Simulation summary

Calculations on substitutional S in Ge (charge state +2, free-carrier scattering neglected, defect concentration 1 × 10²⁰ cm⁻³) with PBEsol (partly with r2SCAN force constants) + T-matrix and Boltzmann transport (remark: the same calculation in r2SCAN missed its lab check on dopants that give free carriers; from a small supercell, whose images affect the defect strongly; the host's gap nearly or wholly closes in this functional; the force constants are rough; sensitive to a small gap between the defect's levels) yield an average defect scattering rate of 0.5 THz phonons from mass contrast alone of 0.0043 ns⁻¹, an average defect scattering rate of 1 THz phonons from mass contrast alone of 0.074 ns⁻¹, an average defect scattering rate of 1.5 THz phonons from mass contrast alone of 0.54 ns⁻¹, an average defect scattering rate of 2 THz phonons from mass contrast alone of 3.6 ns⁻¹, an average defect scattering rate of 3 THz phonons from mass contrast alone of 16 ns⁻¹ and an average defect scattering rate of 4 THz phonons from mass contrast alone of 3.3 ns⁻¹.
With LAK on r2SCAN geometries, we obtain for an O atom (bonded to 3 In and 1 Zn; 2.86 Å from the defect) at interstitial H (charge -1; as H on metal; nearest metals In at 1.8 Å, Zn at 2.0 Å, Ga at 2.7 Å, In at 2.8 Å and Zn at 2.9 Å) in a-In–Ga–Zn–O with cation ratio In:Ga:Zn = 3:1:2 (remark: such values missed their lab check; a learned potential made the glass; usually not the lowest form at this charge; includes a lasting rearrangement of the glass) a NQCC C_Q for ¹⁷O of 1.43 MHz.
Calculations on H on hfac-precovered Ru(0001) (1.3 hfac nm⁻²) (1.59 nm² cell, hfac: hexafluoroacetylacetonate) with r2SCAN+rVV10//rev-vdW-DF2 (remark: the same calculation in rev-vdW-DF2 missed its lab check on clean surfaces) yield an energy of formation from H2(g) of -0.72 eV.
With rev-vdW-DF2, we obtain for the reaction Al(hfac)(CH3)2* → Al(CH3)2* + hfac* on Al/Cu-terminated θ-CuAl2(101) (hfac: hexafluoroacetylacetonate) (remark: this method puts whole depositions too far uphill; the surface itself rearranges) a reaction energy with each species adsorbed separately of 0.69 eV.
With HSE06+D3(BJ), we obtain for interstitially incorporated O close to where an amorphous Al2O3 film meets a single layer of MoS2 (at a depth of 5.5 Å in amorphous Al2O3 from interface 1, bonded to 2 Al + 1 O for q = +1 and to 3 Al for q = -2) (remark: one site in one model; its depth differs with its charge) a total spin moment in charge state -2 of 0.00 μ_B, a distance from the O atom to its nearest bonded neighbor, Al, in the -2 charge state of 1.809 Å and an intrinsic atomic orbital charge, O atom, q = -2 of -0.91 e.
Calculations on the gas-phase dissociative ionization e⁻ + TeMe(NiPr2) → TeMe + NiPr2⁺ (rearranged) + 2 e⁻ with r2SCAN-D4//ωB97X-D3(BJ) (remark: not checked against measurements) yield a 0 K thermochemical limit for the reaction of 6.19 eV.
With G0W0@ωB97X-D3(BJ)//ωB97X-D3(BJ), we obtain for gaseous CH2=CMeCOOMe (name: methyl methacrylate) a binding energy of occupied level 13, counted from the highest, with levels of like energy grouped of 17.0 eV and a binding energy of occupied level 14, counted from the highest, with levels of like energy grouped of 18.5 eV.
With RPBE ΔSCF on r2SCAN+rVV10 geometries, we obtain for a Cl atom (bonded to W, and to Ti of the surface; one of 4 alike) of intact adsorbed WCl5 on pristine C54 TiSi2(001) (θ = 0.64 nm⁻²) (remark: not checked against measurements; the thin slab distorts; the surface is metastable, as it has a lower form; at best metastable, as a reacted form is lower) a BE(Cl 2p3/2) + Φ(adsorbate-free surface) − BE(Cl 2p3/2, Cl bonded to H in HCl gas) of -5.03 eV.
With PBEsol (partly with r2SCAN force constants) + T-matrix and Boltzmann transport, we obtain for substitutional Se in Si (neutral, defect concentration 1 × 10²⁰ cm⁻³) (remark: the same calculation in r2SCAN missed its lab check; rough, as its electronic state depends on the k-points; the force constants are rough; sensitive to a small gap between the defect's levels) a k_L (T = 300 K, boundary scattering length 20 nm) of 11.1 W/(m·K), a k_L (T = 300 K, boundary scattering length 100 nm) of 18.7 W/(m·K) and a k_L (T = 300 K, boundary scattering length 1000 nm) of 28.1 W/(m·K).
Calculations on the gas-phase abstraction process Al(CH3CH(CH3)O)(CH3)2 + Br → Al(CH3C(CH3)O)(CH3)2 + HBr with collision-limit rate theory on PW6B95-D3(BJ)//ωB97X-D3(BJ) (remark: no saddle was found, and the real rate may be far lower; the pair may be trapped as a complex) yield a log10 of an upper bound on the high-pressure-limit rate coefficient in cm³ molecule⁻¹ s⁻¹ at 100 °C of -10.1, a log10 of an upper bound on the high-pressure-limit rate coefficient in cm³ molecule⁻¹ s⁻¹ at 200 °C of -9.7, a log10 of an upper bound on the high-pressure-limit rate coefficient in cm³ molecule⁻¹ s⁻¹ at 300 °C of -9.6 and a log10 of an upper bound on the high-pressure-limit rate coefficient in cm³ molecule⁻¹ s⁻¹ at 400 °C of -9.5.
Calculations on an O–Ga defect pair (O_i–Ga_Al) in sapphire (Al2O3) (charge -1, spin 1/2, about C1 symmetry, nucleus: Al with 6 O at 1.84 to 2.04 Å, 2.73 Å from the atom with the most spin) with r2SCAN on HSE06 geometries (remark: this charge is never the stable one; the isotropic part lacks core polarization) yield an isotropic component of the aluminum-27 hyperfine interaction of -11.9 MHz and a b(²⁷Al) = (A_∥ − A_iso)/2 of 0.65 MHz.
Calculations on an O–Zr defect pair (O_i–Zr_Hf) in HfO2 (space group Pca2_1) (charge -1, spin 1/2, about C1 symmetry, nucleus: Hf with 7 O at 2.05 to 2.22 Å, 2.07 Å from the atom with the most spin) with HSE (remark: this charge is never the stable one; the electron may be partly the host's own; the isotropic part lacks core polarization) yield a ¹⁷⁷Hf isotropic hyperfine parameter a_iso of -12.1 MHz and a dipolar ¹⁷⁷Hf hyperfine coupling constant T (A∥ = a_iso + 2T) of -0.46 MHz.
With r²SCAN, we obtain for an O atom (bonded to 1 In, 1 Ga and 2 Zn; 3.57 Å from the defect) at an O vacancy holding one H (charge -1; as H on metal; the missing O was bonded to 2 Ga and 1 Zn; nearest metals Ga at 1.6 Å, Zn at 1.7 Å, Ga at 1.9 Å, Ga at 2.9 Å and Zn at 3.4 Å) in a-In–Ga–Zn–O with cation ratio In:Ga:Zn = 1:3:2 (remark: not checked against measurements; a learned potential made the glass; it may ionize in a larger cell; metals trap two of the electrons, and in HSE06 such forms are almost never as stable as charge +1; without the cell's charged background, about 0.2 eV higher per unit of positive charge; with the core hole its sign may differ) an initial-state contribution to the O 1s binding energy shift from the average over O atoms in the defect-free film of 0.16 eV and an initial-state O 1s core-level binding energy shift relative to the same atom in the defect-free structure of -0.04 eV.
With binary-encounter-Bethe (BEB) theory on G0W0 levels//ωB97X-D3(BJ), we obtain for gaseous BPhCl2 (name: dichloro(phenyl)borane) (remark: not checked against measurements) a σ_ion (total, electron impact, 70 eV) of 22.1 Å², a σ_ion (total, electron impact, 100 eV) of 21.3 Å², a σ_ion (total, electron impact, 200 eV) of 16.6 Å², a σ_ion (total, electron impact, 500 eV) of 9.63 Å² and a σ_ion (total, electron impact, 1000 eV) of 5.80 Å².
With r²SCAN, we obtain for an O atom (bonded to 3 In; 2.93 Å from the defect) at an O vacancy holding two H (charge +2; as one H on metal and a hydroxyl; the missing O was bonded to 3 In and 1 Ga; nearest metals In at 2.1 Å, Ga at 2.2 Å, In at 2.2 Å, In at 2.5 Å and In at 3.4 Å) in a-In-Ga-O (cation ratio In:Ga = 3:1) (remark: not checked against measurements; a learned potential made the glass; without the cell's charged background, about 0.2 eV higher per unit of positive charge; with the core hole its sign may differ) an initial-state contribution to the O 1s binding energy shift from the average over O atoms in the defect-free film of 0.24 eV and an initial-state O 1s core-level binding energy shift relative to the same atom in the defect-free structure of 0.11 eV.
Calculations on a surface In atom (bonded to 3 P, and to N of the adsorbate; 0.2 Å below the adsorbate-free surface's top heavy atom; one of 2 alike) beside reacted Sn(NMe2)4 (split into C6H18N3Sn (on In) and C2H6N (on P)) on bare, unpassivated (110) InP (θ = 0.68 nm⁻²) with PBEsol ΔSCF on r2SCAN+rVV10 geometries (remark: its lab check passed, but had no case like this; other products may be lower) yield an In 3d5/2 CLS relative to the substrate component of -0.02 eV.
Calculations on Sc on Al's site in Ga3AlP4 (space group P-43m) (an ordered alloy) with DD-RSH-CAM yield a nearest-neighbor Sc-P distance (charge state 0) of 2.51 Å and a Sc dopant offset from the lattice site at q = 0 of 0.01 Å.
Calculations on the band of the bend of OH bonded to Si (mixed with the antisymmetric Si-O stretch of OH bonded to Si; 6 modes per cell) at the reacting site before the step O-H* + HfCl4 → O-HfCl3* + HCl on α-quartz SiO2(0001) with a geminal silanol density of 9.7 nm⁻² (1.4 nm² supercell) with GGA-PBEsol (remark: such values missed their lab check in r2SCAN+rVV10) yield a mean harmonic wavenumber weighted by IR intensity of 1053 1/cm.
Calculations on the reaction Sr-O + NH3 → Sr-NH2 + H-O of one molecule with one Sr-O bond in non-crystalline SrTiO3 (at one 2.79 Å bond picked as typical, with the attacked Sr bonded to 8 O, and the leaving O to 3 Ti and 2 Sr at angles of 75°, 83°, 88° and 161° to the bond) with r2SCAN+rVV10 (remark: not checked against measurements; a learned potential made the glass; other bonds change too; the search is unsure in glasses with a metal) yield an insertion energy of the intact molecule from the gas phase to a site beside the bond in the empty glass of 1.08 eV.
With transition-state theory with Eckart tunneling on r2SCAN-D4//ωB97X-D3(BJ), we obtain for the protolysis reaction HfI4(g) + CH3CH(CH3)OH(g) → Hf(CH3CH(CH3)O)I3(g) + HI(g) (remark: the same calculation in ωB97M-V missed its lab check on rates) a log10(k_∞/cm³ molecule⁻¹ s⁻¹) at 100 °C of -13.5, a log10(k_∞/cm³ molecule⁻¹ s⁻¹) at 200 °C of -13.8, a log10(k_∞/cm³ molecule⁻¹ s⁻¹) at 300 °C of -13.9 and a log10(k_∞/cm³ molecule⁻¹ s⁻¹) at 400 °C of -14.0.
With rev-vdW-DF2, we obtain for the reaction SiH2I2* → SiH2I* + I* on Si-terminated TaSi2(10-12) precovered with 7.9 CH3O per nm² (1.53 nm² cell) (remark: this method missed its lab check on clean surfaces' barriers; the layer has a lower arrangement that the search missed; the surface itself rearranges; counts from the reactant's rearranged layer; the top may be too high, as its layer is in a higher form than the reactant's; the search may have missed a lower arrangement of the layer; may include a further rebuilding of the surface; the barrier may be far too high, as the top wasn't joined to the reactant; no saddle, as the path falls straight to the products; further bonds break past the saddle) an E_max(proposed path) − E(gas-phase reactant) of 0.85 eV.
Calculations on an O atom (bonded to 2 In and 1 Ga; 3.51 Å from the defect) at interstitial H (charge +1; as a hydroxyl; nearest metals Zn at 2.4 Å, Ga at 2.5 Å, In at 2.6 Å, In at 2.8 Å and In at 2.9 Å) in a-In–Ga–Zn–O with cation ratio In:Ga:Zn = 4:1:1 with r²SCAN (remark: such values missed their lab check; a learned potential made the glass) yield a NQCC C_Q for ¹⁷O of 4.57 MHz and an electric field gradient asymmetry parameter of 0.30.
Calculations on cleavage through a sheet of interstitial H in the (100) plane of Ga2O3 (space group C2/m) (β-gallia-type structure, axes b < c < a, β = 104°, 5.64 H per nm² or 1 per primitive cell of the plane, neutral cell, cut between atomic planes 1.83 Å apart, with O outermost on both sides) with PBEsol on rescaled r2SCAN geometries (remark: not checked against measurements) yield a relaxed ΔW_sep per H atom (bulk-to-surface E_seg, negative if embrittling) of -0.47 eV, a relative shift of the relaxed separation work from the pure-crystal value of -34.5 % and an ideal work of separation to form two relaxed surfaces of 0.801 J/m².
Calculations on an O atom (bonded to 2 Ga and 2 Zn; 3.33 Å from the defect) at an O vacancy holding two H (charge +2; as one H on metal and a hydroxyl; the missing O was bonded to 2 Ga and 1 Zn; nearest metals Ga at 1.9 Å, Ga at 1.9 Å, Ga at 3.5 Å, Zn at 3.8 Å and Ga at 3.8 Å) in a-Ga-Zn-O (cation ratio Ga:Zn = 1:1) with HSE06 on r2SCAN geometries (remark: such values missed their lab check; a learned potential made the glass; includes a lasting rearrangement of the glass) yield a NQCC C_Q for ¹⁷O of -4.05 MHz.
Calculations on one Re atom on free-standing monolayer 1T-TiS2 with two S vacancies, one in each face and as close as they can be (at its deepest site) with r2SCAN+rVV10 (remark: a lower state that displaces an atom of the sheet isn't counted) yield a distance from the sheet's mid-plane of 0.70 Å, a net Bader charge of Re of 0.30 e, an atomic moment of rhenium by Hirshfeld analysis of 0.02 μ_B, a net magnetic moment (spin) of 3 μ_B, a shortest Re–Ti distance d_min of 2.38 Å and a shortest Re–S distance d_min of 2.41 Å.
Calculations on a free-standing [111] nanowire (d = 0.87 nm) of OsSi (space group Pm-3m) (wire stoichiometry Os12Si12, 24 atoms in the 1D unit cell) with r²SCAN (remark: this method missed its lab check on elements' work functions) yield a Φ of 4.94 eV.
Calculations on an O atom (bonded to 2 In and 2 Zn at 1.96 to 2.27 Å) in a-In-Zn-O (cation ratio In:Zn = 2:1) (defect-free, melt-quenched sample 5) with HSE06 on r2SCAN geometries (remark: such values missed their lab check; a learned potential made the glass) yield a NQCC C_Q for ¹⁷O of -1.92 MHz.
With r²SCAN, we obtain for interstitial H in amorphous In-Sn-Zn oxide (In:Sn:Zn = 4:1:1) (150-atom sample no. 1) (remark: a learned potential made the glass; not checked against measurements) an arithmetic mean of the energies at all O sites, relative to the lowest-energy form found, at charge +1 of 0.77 eV and a site-to-site energy standard deviation over all O sites, charge +1 of 0.37 eV.
Calculations on the band of the Ga-O stretch of O bonded to Ga and Si (mixed with the Si-O stretch of O bonded to Ga and Si; one mode per cell) at the reacting site after the step O-H* + SiH3(NiPr2) → O-SiH3* + HNiPr2 on a-InGaZnO4 terminated by OH at an areal density of 6.9 nm⁻² (1.2 nm² supercell) with GGA-PBEsol (remark: such values missed their lab check in r2SCAN+rVV10; one small patch, and a learned potential made the glass; the product may have lower forms) yield a band position (harmonic approximation) of 504 1/cm.
Calculations on NbOI2-structured monolayer TaOBr2 (relaxed from a polar initial structure) with r2SCAN+rVV10 (remark: this method missed its lab check; it has no polar well) yield a metal off-center displacement along the metal–oxygen chain axis of 0.000 Å.
With PW6B95-D3(BJ)//ωB97X-D3(BJ), we obtain for the gas-phase ligand-exchange reaction AlHCl2 + SiH4 → AlH2Cl + SiH3Cl (remark: not checked against measurements; the saddle lies below the separated products) an enthalpy barrier at 298 K with respect to the free reactants on the singlet potential energy surface of 67.5 kJ/mol.
Calculations on a P-stacked heterobilayer of GaSe-structured AlSe over SnS2 with the AbC AbbA stacking sequence (stacking listed bottom to top, anions in uppercase, layers strained to a common in-plane lattice constant) with r2SCAN+rVV10 (remark: not checked against measurements) yield a VB maximum position w.r.t. the vacuum above the slab (at 0.31 of the Γ→K segment) of -6.055 eV, a share of the VBM partial charge density in layer 1 from the bottom of 7 %, a share of the VBM partial charge density in layer 2 from the bottom of 93 %, a CBM energy at the M point referenced to the top-surface vacuum level of -5.149 eV, a layer-projected weight of the conduction band minimum (CBM) on layer 1 from the bottom of 98 % and a layer-projected weight of the conduction band minimum (CBM) on layer 2 from the bottom of 2 %.